Simulation summary

Q: What does r2SCAN+rVV10 give for La₃MgBi₅ (P6₃/mcm)?
A: The mean onsite force constant of the lanthanum atoms is 74 N/m, the mean onsite force constant of the magnesium atoms is 45 N/m and the mean onsite force constant of the bismuth atoms is 67 N/m.

Task: estimate the r2SCAN+rVV10 result for HgAs₂ (P3̄m1).
Answer: mean onsite force constant of the mercury atoms 7 N/m and mean onsite force constant of the arsenic atoms 150 N/m

Task: estimate the r2SCAN+rVV10 result for Ca₅In₂Sb₆ (Pbam).
Answer: mean onsite force constant of the calcium atoms 58 N/m, mean onsite force constant of the indium atoms 105 N/m and mean onsite force constant of the antimony atoms 92 N/m

Q: What does r2SCAN give for CaTaF₇ (calcium heptafluorotantalate) (P2₁/m)?
A: The mean onsite force constant of the calcium atoms is 85 N/m, the mean onsite force constant of the tantalum atoms is 736 N/m and the mean onsite force constant of the fluorine atoms is 155 N/m.

Task: estimate the r2SCAN+rVV10 result for CuVO₄ (Imma).
Answer: mean onsite force constant of the copper atoms 397 N/m, mean onsite force constant of the vanadium atoms 526 N/m and mean onsite force constant of the oxygen atoms 254 N/m

Q: What does r2SCAN+rVV10 give for GaC₄N₂H₄Cl₃ (C2/c)?
A: The mean onsite force constant of the gallium atoms is 220 N/m, the mean onsite force constant of the carbon atoms is 828 N/m, the mean onsite force constant of the nitrogen atoms is 658 N/m, the mean onsite force constant of the hydrogen atoms is 234 N/m and the mean onsite force constant of the chlorine atoms is 88 N/m.

Task: estimate the r2SCAN+rVV10 result for Ga₂AlSb₃ (I4̄m2).
Answer: mean onsite force constant of the gallium atoms 130 N/m, mean onsite force constant of the aluminum atoms 138 N/m and mean onsite force constant of the antimony atoms 152 N/m

Q: What does r2SCAN give for BaZnB₂O₅ (C2)?
A: The mean onsite force constant of the barium atoms is 97 N/m, the mean onsite force constant of the zinc atoms is 196 N/m, the mean onsite force constant of the boron atoms is 627 N/m and the mean onsite force constant of the oxygen atoms is 343 N/m.

Q: What does r2SCAN give for YScO₂Te (P2₁/m)?
A: The mean onsite force constant of the yttrium atoms is 199 N/m, the mean onsite force constant of the scandium atoms is 204 N/m, the mean onsite force constant of the oxygen atoms is 185 N/m and the mean onsite force constant of the tellurium atoms is 84 N/m.

Task: estimate the r2SCAN+rVV10 result for CdBeTe₂ (Pna2₁).
Answer: mean onsite force constant of the cadmium atoms 81 N/m, mean onsite force constant of the beryllium atoms 95 N/m and mean onsite force constant of the tellurium atoms 123 N/m

Task: estimate the r2SCAN+U result for MgInVO₄ (P4₁22).
Answer: mean onsite force constant of the magnesium atoms 175 N/m, mean onsite force constant of the indium atoms 289 N/m, mean onsite force constant of the vanadium atoms 320 N/m and mean onsite force constant of the oxygen atoms 210 N/m

Q: What does r2SCAN give for Cs₂ThF₆ (Immm)?
A: The mean onsite force constant of the cesium atoms is 40 N/m, the mean onsite force constant of the thorium atoms is 353 N/m and the mean onsite force constant of the fluorine atoms is 77 N/m.

Q: What does r2SCAN give for Ba2(NO3)(OH)3 (P-62m)?
A: The mean onsite force constant of the barium atoms is 106 N/m, the mean onsite force constant of the nitrogen atoms is 921 N/m, the mean onsite force constant of the hydrogen atoms is 279 N/m and the mean onsite force constant of the oxygen atoms is 342 N/m.

Task: estimate the r2SCAN+U result for NiCoP₂O₇ (cobalt nickel pyrophosphate) (C2).
Answer: mean onsite force constant of the nickel atoms 171 N/m, mean onsite force constant of the cobalt atoms 145 N/m, mean onsite force constant of the phosphorus atoms 1003 N/m and mean onsite force constant of the oxygen atoms 369 N/m

Task: estimate the r2SCAN+rVV10 result for BaMnSbF (P4/nmm).
Answer: mean onsite force constant of the barium atoms 88 N/m, mean onsite force constant of the manganese atoms 87 N/m, mean onsite force constant of the antimony atoms 108 N/m and mean onsite force constant of the fluorine atoms 56 N/m

Task: estimate the r2SCAN+rVV10 result for CuMnIn₂Te₄ (I4̄2m).
Answer: mean onsite force constant of the copper atoms 59 N/m, mean onsite force constant of the manganese atoms 84 N/m, mean onsite force constant of the indium atoms 92 N/m and mean onsite force constant of the tellurium atoms 90 N/m

Task: estimate the r2SCAN+rVV10 result for AgMgInSe₃ (Cm).
Answer: mean onsite force constant of the silver atoms 49 N/m, mean onsite force constant of the magnesium atoms 98 N/m, mean onsite force constant of the indium atoms 140 N/m and mean onsite force constant of the selenium atoms 119 N/m

Task: estimate the r2SCAN result for MgTa₂S₄ (Imm2).
Answer: mean onsite force constant of the magnesium atoms 68 N/m, mean onsite force constant of the tantalum atoms 335 N/m and mean onsite force constant of the sulfur atoms 186 N/m

Q: What does r2SCAN give for m-lanthanum orthoniobate?
A: The mean onsite force constant of the lanthanum atoms is 191 N/m, the mean onsite force constant of the niobium atoms is 614 N/m and the mean onsite force constant of the oxygen atoms is 200 N/m.

Task: estimate the r2SCAN+rVV10 result for TlCl2 (I41/a).
Answer: mean onsite force constant of the thallium atoms 92 N/m and mean onsite force constant of the chlorine atoms 59 N/m

Task: estimate the r2SCAN result for FeN (iron mononitride) (F4̄3m).
Answer: mean onsite force constant of the iron atoms 236 N/m and mean onsite force constant of the nitrogen atoms 222 N/m

Task: estimate the r2SCAN result for ScWN₃ (P2₁/m).
Answer: mean onsite force constant of the scandium atoms 208 N/m, mean onsite force constant of the tungsten atoms 685 N/m and mean onsite force constant of the nitrogen atoms 288 N/m

Task: estimate the r2SCAN+U result for škáchaite (CaCo(CO₃)₂).
Answer: mean onsite force constant of the calcium atoms 128 N/m, mean onsite force constant of the cobalt atoms 168 N/m, mean onsite force constant of the carbon atoms 894 N/m and mean onsite force constant of the oxygen atoms 398 N/m

Q: What does r2SCAN give for Na₁₄Cd₂O₉ (P3̄)?
A: The mean onsite force constant of the sodium atoms is 65 N/m, the mean onsite force constant of the cadmium atoms is 161 N/m and the mean onsite force constant of the oxygen atoms is 106 N/m.